crystal, theory, result
the gas-phase protolysis AlH(CH3)2 + (CH3)3CNH2 → Al((CH3)3CNH)(CH3)2 + H2, ωB97X-D3(BJ), length of the reacting Al–H bond in the first reactant 1.59 Å; BO_Mayer(Al–H) of the reacting bond in reactant 1 0.94; q_Hirshfeld(Al) in the first reactant 0.55 e; length of the reacting H–N bond in the second reactant 1.02 Å; H–N Mayer bond order in the second reactant (reacting bond) 0.99
ligand-exchange pathway from IrH₃F₃ + AlH₃ to IrH₄F₂ + AlH₂F in the gas phase, ωB97X-D3(BJ), length of the reacting Al–H bond in the second reactant 1.59 Å; Al–H Mayer bond order in the second reactant (reacting bond) 0.95; Hirshfeld charge on Al in the second reactant 0.49 e